| Compound | Space group | System | Functional | Result |
|---|---|---|---|---|
| TiAl | Pnma | - | PBEsol+DMFT | largest long-lived d-shell local moment in the paramagnetic state 0.178 μ_B; largest equal-time local magnetic moment of any d shell 1.673 μ_B; mass enhancement factor 1.206 |
| CoNb | No. 123 | - | PBEsol+DMFT | largest long-lived d-shell local moment in the paramagnetic state 0.257 μ_B; largest equal-time local magnetic moment of any d shell 1.741 μ_B; mass enhancement factor 1.367 |
| Ti₃Bi₂ | No. 166 | - | PBEsol+DMFT | largest long-lived d-shell local moment in the paramagnetic state 0.227 μ_B; largest equal-time local magnetic moment of any d shell 1.691 μ_B; mass enhancement factor 1.261 |
| quaternary Heusler MnCoNiSn | - | +1% equibiaxial strain in (001) | PBEsol+DMFT | largest long-lived d-shell local moment in the paramagnetic state 3.627 μ_B; largest equal-time local magnetic moment of any d shell 3.761 μ_B |
| LuPd2Ga2 | I4/mmm | - | PBEsol+DMFT | largest long-lived d-shell local moment in the paramagnetic state 0.025 μ_B; largest equal-time local magnetic moment of any d shell 0.752 μ_B; mass enhancement factor 1.014 |
| WCoPt | No. 44 | under uniaxial strain of -2% in the [010] direction | PBEsol+DMFT | largest long-lived d-shell local moment in the paramagnetic state 0.282 μ_B; largest equal-time local magnetic moment of any d shell 1.483 μ_B; mass enhancement factor 1.362 |
| ordered MnCoHf₀.₅Zr₀.₅Si₂ | No. 21 | - | PBEsol+DMFT | largest long-lived d-shell local moment in the paramagnetic state 0.514 μ_B; largest equal-time local magnetic moment of any d shell 1.900 μ_B; mass enhancement factor 1.386 |
| C54 titanium digermanide | - | - | PBEsol+DMFT | largest long-lived d-shell local moment in the paramagnetic state 0.067 μ_B; largest equal-time local magnetic moment of any d shell 1.637 μ_B; mass enhancement factor 1.113 |
| L12 Pt₃Co | - | - | PBEsol+DMFT | largest long-lived d-shell local moment in the paramagnetic state 1.752 μ_B; largest equal-time local magnetic moment of any d shell 1.972 μ_B |
| CaMnS₂O₈ | No. 12 | - | PBEsol+DMFT | largest long-lived d-shell local moment in the paramagnetic state 4.871 μ_B; largest equal-time local magnetic moment of any d shell 4.884 μ_B |
| anti-NiAs-type niobium mononitride | - | +0.5% equibiaxial strain in (11-20) | PBEsol+DMFT | largest long-lived d-shell local moment in the paramagnetic state 0.000 μ_B; largest equal-time local magnetic moment of any d shell 1.566 μ_B; mass enhancement factor 1.073 |
| Cu3Au-type PtNi₃ | - | +1% equibiaxial strain in (110) | PBEsol+DMFT | largest long-lived d-shell local moment in the paramagnetic state 0.340 μ_B; largest equal-time local magnetic moment of any d shell 1.058 μ_B; mass enhancement factor 2.054 |
| TiSiP₂ | No. 6 | - | PBEsol+DMFT | largest long-lived d-shell local moment in the paramagnetic state 0.000 μ_B; largest equal-time local magnetic moment of any d shell 1.584 μ_B |
| TiIrAs | No. 189 | - | PBEsol+DMFT | largest long-lived d-shell local moment in the paramagnetic state 0.196 μ_B; largest equal-time local magnetic moment of any d shell 1.625 μ_B; mass enhancement factor 1.148 |
| Ti2Mo | C2/m | - | PBEsol+DMFT | largest long-lived d-shell local moment in the paramagnetic state 0.173 μ_B; largest equal-time local magnetic moment of any d shell 1.743 μ_B; mass enhancement factor 1.171 |
| Ti₆C₃N₂ | No. 12 | - | PBEsol+DMFT | largest long-lived d-shell local moment in the paramagnetic state 0.075 μ_B; largest equal-time local magnetic moment of any d shell 1.508 μ_B; mass enhancement factor 1.127 |
| PdCuAsO | P4/nmm | - | PBEsol+DMFT | largest long-lived d-shell local moment in the paramagnetic state 0.397 μ_B; largest equal-time local magnetic moment of any d shell 0.863 μ_B; mass enhancement factor 1.762 |
| MnFeGa | No. 107 | - | PBEsol+DMFT | largest long-lived d-shell local moment in the paramagnetic state 2.271 μ_B; largest equal-time local magnetic moment of any d shell 2.838 μ_B |
| BaIrRhO₆ | No. 149 | under uniaxial strain of +0.5% in the [0001] direction | PBEsol+DMFT | largest long-lived d-shell local moment in the paramagnetic state 0.056 μ_B; largest equal-time local magnetic moment of any d shell 1.275 μ_B; mass enhancement factor 1.011 |
| BaNiPF | No. 129 | (001) plane strained biaxially by +1.6%, remaining dimensions unchanged | PBEsol+DMFT | largest long-lived d-shell local moment in the paramagnetic state 0.029 μ_B; largest equal-time local magnetic moment of any d shell 0.922 μ_B; mass enhancement factor 1.122 |
| Ba₂HfPdO₆ | No. 225 | - | PBEsol+DMFT | largest long-lived d-shell local moment in the paramagnetic state 0.019 μ_B; largest equal-time local magnetic moment of any d shell 1.102 μ_B |
| Ca2FeAgO6 | R-3 | - | PBEsol+DMFT | largest long-lived d-shell local moment in the paramagnetic state 3.116 μ_B; largest equal-time local magnetic moment of any d shell 3.353 μ_B |
| MoIr₅ | No. 65 | P = 4 GPa | PBEsol+DMFT | largest long-lived d-shell local moment in the paramagnetic state 0.105 μ_B; largest equal-time local magnetic moment of any d shell 1.746 μ_B; mass enhancement factor 1.024 |
| CaCoMnGe₂ | No. 119 | - | PBEsol+DMFT | largest long-lived d-shell local moment in the paramagnetic state 2.626 μ_B; largest equal-time local magnetic moment of any d shell 3.036 μ_B |